Simulation summary

## ordered Hf$_{0.5}$Zr$_{0.5}$O$_{2}$ (Pc), V$_\text{Zr}$-Si$_\text{Hf}$ pair, polar orthorhombic phase, Hf and Zr in alternate (001) planes, charge -4, C1 symmetry, local vibrational mode: the 2nd highest of 4, mainly a stretch of O-Si
PBEsol at r2SCAN's lattice results
remark: its lab check passed, but had no case like this
harmonic frequency: 871 1/cm

## La2BiO2 (I4/mmm), r2SCAN structure
LAK + Boltzmann transport with a constant mean free path results
remark: the same calculation in r2SCAN missed its lab check; so anisotropic that a polycrystal's value can lie far from the mean; numerically unsure, as it hardly conducts in one direction
295 K ordinary Hall coeff. (low field, B along a, − for electrons, + for holes): 7.05 ×10⁻¹⁰ m³/C
R$_{H}$ (ordinary, B → 0, B ∥ c, T = 295 K, negative if electron-like): -0.007 ×10⁻¹⁰ m³/C
direction-averaged ordinary low-field Hall coefficient R$_{H}$ at 295 K (negative for electrons): 4.70 ×10⁻¹⁰ m³/C

## F$_{2}$ adsorbed on monolayer MoS$_{2}$ (freestanding), adsorbed without dissociation, 0.72/nm²
r2SCAN+rVV10 results
remark: not checked against measurements; at best metastable, as a reacted form is lower in r2SCAN+rVV10
electronic adsorption energy ΔE$_{ads}$, exothermic negative: -0.12 eV

## amorphous SiO$_{2}$ surface with an OH density of 4.1 nm⁻², reaction O-H* + Hf(MeCp)2Me(OMe) → O-Hf(MeCp)2(OMe)* + CH4 (Hf(MeCp)2Me(OMe) = methoxo(methyl)bis(methylcyclopentadienyl)hafnium) at a full inhibitor layer of bis(dimethylamino)dimethylsilane (bound by SiMe2(NMe2)2 + H* → SiC4H12N* + C2H7N; 2.1 per nm²), 1.45 nm² supercell, gas pressure 10 Pa
transition-state theory on ωB97M-V//r2SCAN+rVV10 results
remark: not checked against measurements; one patch of a glass that a learned potential made; the slab has a lower form; with estimated vibrations
Arrhenius activation energy of the reaction from the adsorbed state at 250 °C: 1.57 eV
log10(k/s⁻¹) from the adsorbed state at 250 °C: -2.3
log10 of the reverse rate constant in s⁻¹ at 250 °C: 3.2
log10 of the reaction probability at 250 °C: -12.0

## amorphous HfO$_{2}$ surface with an OH density of 6.7 nm⁻², MoO2Cl2 adsorbed on a full inhibitor layer of acetic acid (bound by AcOH + OH* → C2H3O2* + H2O; 6.7 per nm²), cell footprint 1.19 nm²
rev-vdW-DF2//r2SCAN+rVV10 results
remark: not checked against measurements; one patch of a glass that a learned potential made
adsorption energy for molecular (undissociated) adsorption, negative if favorable: -0.92 eV

## amorphous In-Ga-Zn-O (In:Ga:Zn = 3:2:1), O atom (bonded to 3 In and 1 Zn; 3.08 Å from the defect) at interstitial H (charge +1; as a hydroxyl; nearest metals Ga at 2.4 Å, In at 2.6 Å, Zn at 2.6 Å, Ga at 2.8 Å and In at 3.1 Å)
LAK on r2SCAN geometries results
remark: such values missed their lab check; a learned potential made the glass
¹⁷O quadrupole coupling constant (C_Q): 3.58 MHz

## P21/c HfO$_{2}$ with 3.12% of the cations replaced by Mg, charge-balanced by O vacancies at 1.56% site concentration, film constrained in plane to the (001) net of the polar phase, biaxially strained by +3%, own lowest-energy orientation, alloy modeled by one Hf$_{31}$MgO$_{63}$ SQS
LDA results
remark: not checked against measurements
smallest pseudocubic lattice constant: 5.032 Å
length of the middle pseudocubic axis: 5.124 Å
long-axis lattice parameter of the pseudocubic cell: 5.329 Å

## Mo(110) with an adatom, reaction Mo* + HCOOH(g) → Mo(HCOO)* + 0.5 H2(g) at the added Mo atom (originally bonded to 4 Mo), simulation cell with a 1.75 nm² cross-section parallel to the surface
rev-vdW-DF2//r2SCAN+rVV10 results
remark: not checked against measurements
reaction energy of the ligand uptake step: -2.14 eV

## β-Ga$_{2}$O$_{3}$ (C2/m), Co$_\text{Ga}$ center, charge +1, spin 1/2, on the Ga site with 6 O at a mean 2.00 Å, about Cs symmetry, nucleus: Co with 6 O at 1.84 to 1.95 Å, part of the defect and with the most spin
HSE06 results
remark: transition-metal guests' couplings missed their lab check; the orbital term is left out, and may be large
principal component of A(⁵⁹Co) with the smallest absolute value: -35.8 MHz
intermediate-magnitude principal value of the ⁵⁹Co hyperfine tensor: 96.9 MHz
cobalt-59 hyperfine interaction tensor eigenvalue of greatest magnitude: -379 MHz
core-polarization contribution to the isotropic hyperfine coupling of ⁵⁹Co: -281 MHz

## TiCl$_{2}$ (R3m)
r2SCAN+rVV10//rev-vdW-DF2 results
remark: not checked against measurements
Gibbs free energy of formation at 200 °C from solid Ti and Cl$_{2}$ gas at 1 bar (harmonic approximation): -1.565 eV per atom
Gibbs free energy of formation at 300 °C from solid Ti and Cl$_{2}$ gas at 1 bar (harmonic approximation): -1.505 eV per atom
Gibbs free energy of formation at 400 °C from solid Ti and Cl$_{2}$ gas at 1 bar (harmonic approximation): -1.445 eV per atom

## amorphous In-Ga-Zn-O (In:Ga:Zn = 2:1:3), Zn atom (neighbours O at 1.91, 1.95 and 2.09 Å; H at 1.67 Å; nearest metal Zn at 2.91 Å; 1.67 Å from the defect) at interstitial H (charge -1; as H on metal; nearest metals Zn at 1.7 Å, In at 2.0 Å, Zn at 3.0 Å, In at 3.0 Å and Zn at 3.5 Å)
LAK on r2SCAN geometries results
remark: such values missed their lab check; a learned potential made the glass; usually not the lowest form at this charge
⁶⁷Zn quadrupolar coupling constant C_Q: -19.7 MHz
asymmetry η$_{Q}$ of the quadrupole coupling tensor: 0.45

## a-InGaZnO$_{4}$ at a low density of 5.24 g/cm³, O atom (bonded to 3 In; 3.32 Å from the defect) at interstitial H (charge +1; as a hydroxyl; nearest metals Ga at 2.5 Å, Zn at 2.7 Å, In at 2.9 Å, Ga at 3.0 Å and In at 3.0 Å)
r2SCAN results
remark: such values missed their lab check; a learned potential made the glass
¹⁷O quadrupole coupling constant (C_Q): 5.50 MHz
asymmetry η$_{Q}$ of the quadrupole coupling tensor: 0.42

## a-Si$_{2}$N$_{2}$O, one H2O molecule, at the migration bottleneck of one glass model, inside a ring with 7 Si, 5 N and 2 O members, centred 1.79 Å from the nearest atom before gas insertion, tightest contact 1.42 Å from guest H to host O
rev-vdW-DF2 on r2SCAN+rVV10 geometries results
remark: not checked against measurements; a learned potential made the glass; for the intact gas, which may also react with the glass
permeation activation energy E$_{P}$ (maximum along the most favorable pathway through the glass, measured from the free gas): 2.70 eV
activation energy for diffusion, from the most stable site to the top of the easiest path through the glass: 3.30 eV

## amorphous Al$_{2}$SiO$_{5}$ with one added Cu atom, -1 charge state, Fermi level at the middle of the gap, averaged over supercells using the most stable site in each
PBEsol on r2SCAN geometries results
remark: not checked against measurements; a learned potential made the glass
E$_{sol}$ (ref. bulk Cu): 3.39 eV
solution energy relative to an isolated Cu atom: -0.69 eV

## substitutional N on the O site in amorphous Ga-Zn-O (Ga:Zn = 1:5), O site, first-shell Zn at 1.90, 1.95, 1.99 and 2.06 Å in the undefected cell
HSE06 (relaxed in HSE06) results
remark: a learned potential made the glass; not checked against measurements, and a related check on crystals missed; the RPA puts such levels lower in energy; one site in one model
E$_{CBM}$ - E(1+/1-): 1.25 eV

## AlN (P63mc), ordered alloy with Be on 1 of 8 Al sites, wurtzite structure, neutral Al7BeN8 cell of symmetry P3m1, in shear on (10-10) along [-12-10], other stresses relaxed
HSE06 on r2SCAN geometries results
remark: not checked against measurements; earlier instabilities weren't tested
theoretical strength in shear τ$_{th}$ (estimated at the strain of the r²SCAN stress peak): 16.4 GPa

## Ir(111), with a quarter layer of O in fcc hollows (2×2), F atom (bonded to C, and to Ir of the surface) of intact adsorbed hexafluorobutadiene, coverage 0.98 per nm²
RPBE ΔSCF on r2SCAN+rVV10 geometries results
remark: its lab check passed, but had no case like this; at best metastable, as a reacted form is lower; a bond of the surface opens
F 1s XPS peak position on a Fermi-referenced binding-energy scale calibrated with one measured line: 684.85 eV

## clean (110) surface of NiAl, C atom (in C5O5W; bonded to O and W, and to Ni of the surface) of reacted W(CO)6 (split into C5O5W (on Al and Ni) and CO (on Ni)), adsorption density 1.08 nm⁻²
PBEsol ΔSCF on r2SCAN+rVV10 geometries results
remark: its lab check passed, but had no case like this; other products may be lower
C 1s XPS peak position on a Fermi-referenced binding-energy scale calibrated with one measured line: 285.63 eV

## RhCl + OH⁺ product channel in the gas-phase dissociation of RhCl(OH)⁺
ωB97M-V//ωB97X-D3(BJ) results
remark: not checked against measurements
reaction energy for dissociation at 0 K: 6.09 eV

## NiGe$_{2}$ (Cmce), r2SCAN-relaxed structure, c < b < a
r2SCAN + Boltzmann transport with a constant relaxation time results
remark: this method missed its lab check on Hall coefficients for a constant mean free path
295 K ordinary Hall coeff. (low field, B along a, − for electrons, + for holes): 3.60 ×10⁻¹⁰ m³/C
weak-field ordinary Hall coefficient at 295 K with the magnetic field along the b axis: -0.962 ×10⁻¹⁰ m³/C
R$_{H}$ (ordinary, B → 0, B ∥ c, T = 295 K, negative if electron-like): -1.58 ×10⁻¹⁰ m³/C
direction-averaged ordinary low-field Hall coefficient R$_{H}$ at 295 K (negative for electrons): 0.355 ×10⁻¹⁰ m³/C

## TiB$_{2}$ (P6/mmm), neutral V$_\text{Ti}$ center, reference state for the removed atom: pure Ti
PBEsol on rescaled r2SCAN geometries results
remark: not checked against measurements
E$_{form}$: 5.62 eV

## BN (F-43m), C$_\text{B}$ center, 1×10²⁰ cm⁻³ defects in the -1 charge state, C displaced from the lattice site on relaxation, without phonon–carrier scattering
HSE06 (partly with r2SCAN force constants) + T-matrix and Boltzmann transport results
remark: the same calculation in r2SCAN missed its lab check on dopants that give free carriers; the defect's scattering is probably a little low
lattice thermal conductivity κ$_{L}$ at 200 K: 994 W/m-K
lattice thermal conductivity κ$_{L}$ at 400 K: 386 W/m-K
lattice thermal conductivity κ$_{L}$ at 600 K: 302 W/m-K

## the aqueous cleavage of the Si-O bond of SiF3-OSiH3 (a cluster model of SiO2) by F⁻ with NH4⁺, 3 further explicit waters, etchant at 1 mol/L, its parts already together, associative path
PBE0-D3(BJ)/SMD//B3LYP-D4 results
remark: this method missed its lab check
complexation free energy at 25 °C (reactant complex minus separated reactants): 34.7 kJ mol⁻¹
Gibbs free energy of the first intermediate (adduct) relative to the separated reactants at 25 °C: -22.7 kJ mol⁻¹
Gibbs free energy of TS2 (Si–O bond formation) relative to the separated reactants at 25 °C: -2.0 kJ mol⁻¹
ΔG of the second intermediate vs. separated reactants (adduct, 25 °C): -14.3 kJ mol⁻¹
Gibbs free energy of TS3 (3 H transfers) relative to the separated reactants at 25 °C: 12.3 kJ mol⁻¹
ΔG(INT3, adduct) vs. separated reactants at 25 °C: 5.6 kJ mol⁻¹

## Zr-substituted perovskite SrTiO$_{3}$ (1 Zr on Ti sites per 4 formula units), epitaxial (111) film, 0% in-plane biaxial strain, P1 symmetry
LDA results
remark: not checked against measurements; for one orientation of the dopants
strain energy with respect to the stress-free structure: 1.3 meV per formula unit
average in-plane stress (tensile positive): 0.1 GPa

## 1T-HfS$_{2}$, Ru$_\text{Hf}$ center
DD-RSH-CAM results
remark: less sure for a partly filled d or f shell; a charge may not be stable
E(1+/0) - E$_{VBM}$: 0.07 eV
E$_{CBM}$ - E(1+/0): 1.98 eV

## 4H-SiC (P63mc), F on C's site, on the quasi-cubic site of C, net spin 0 μB at charge +3 and 1 μB at charge +2, in a metastable form at charge +3
DD-r2SCAN results
remark: one charge is never the lowest (negative U); other motions may carry the capture; such barriers missed their lab check, and real ones can be far lower
E$_{b}$ (Marcus), electron capture, q = +3: 0.98 eV

## the reaction CH3N(C)CH2CH2N(CH)CH3* → CH3N(C)CH2CH2N(C)CH3* + H* on Al/Co-terminated CoAl(110)
optB88-vdW//rev-vdW-DF2 results
remark: the same calculation in rev-vdW-DF2 missed its lab check; no saddle was found on the path
E$_{max}$(proposed path) − E(adsorbed reactant): 0.09 eV

## aqueous Ga-O scission with HF$_{2}$⁻ as the etching species (Ga(OH)$_{2}$(H$_{2}$O)-OGa(OH)$_{2}$(H$_{2}$O) cluster for Ga$_{2}$O$_{3}$), 3 additional explicit water molecules, 1 M etchant, pathway in which the metal first binds the incoming group
LC-ωPBE-D3(BJ)/SMD//B3LYP-D4 results
remark: this method missed its lab check; includes the metal's uptake of water; the metal may hold too few waters; forms with a further bridge, which can be much lower, were left out
complexation free energy at 25 °C (reactant complex minus separated reactants): 12.2 kJ mol⁻¹
ΔG of the first intermediate (bond unbroken, new non-aqua ligand on the metal) vs. separated reactants at 25 °C: -3.3 kJ mol⁻¹
Gibbs free energy change at 25 °C from the separated reactants to the second intermediate, with the bond intact and a new non-water ligand on the metal center: -22.7 kJ mol⁻¹
ΔG$_{PC}$ relative to isolated reactants (T = 25 °C): -6.7 kJ mol⁻¹

## breakdown of H$_{2}$ already adsorbed on mixed cobalt/silicon-terminated CoSi(100) into 2 adsorbed hydrogen atoms
harmonic transition-state theory on rev-vdW-DF2 results
remark: this method missed its lab check on barriers
log10 of the forward rate constant in s⁻¹ at 200 °C: 9.5
log10 of the forward rate constant in s⁻¹ at 300 °C: 10.2
log10 of the forward rate constant in s⁻¹ at 400 °C: 10.7
lg(k$_{rev}$/s⁻¹) at 300 °C, site-normalised, unit coverages: 12.0
log10 of the reactive sticking probability at 300 °C: -0.1

## the reactant complex of the gas-phase abstraction Pt(MeCp)(CH3)3 + NH2 → Pt(MeCp)(CH2)(CH3)2 + NH3, doublet
ωB97X-D3(BJ) results
ΔS(298 K, 1 bar) relative to separated reactants: -124.6 J/(mol K)
overall charge on the first reactant's atoms by Hirshfeld (stockholder) partitioning: 0.00 e
spin density summed over the first reactant's atoms: 0.02

## Cu$_{2}$HfIn (Fm-3m)
RPBE + Boltzmann transport results
remark: the same calculation in r2SCAN missed its lab check
EMFP at 295 K (ρλ product / phonon-limited resistivity): 9.38 nm
λ$_{e}$ (current-weighted, T = 295 K): 9.54 nm

## reaction of H$_{3}$O⁺(aq) with the SiO$_{2}$ model cluster Si(OSiH$_{3}$)$_{2}$(OH)-OSiH$_{3}$ that hydrolyzes the Si–O bond, extra explicit waters: 3, etchant: 1 M, mechanism: associative
DLPNO-CCSD(T)/CBS//B3LYP-D4 plus ωB97M-V/SMD solvation results
remark: this method missed its lab check; a structure keeps a stray imaginary mode; probably too high, as the hydronium must stay beside the bond
ΔG of the second intermediate vs. separated reactants (adduct, 25 °C): 86.9 kJ mol⁻¹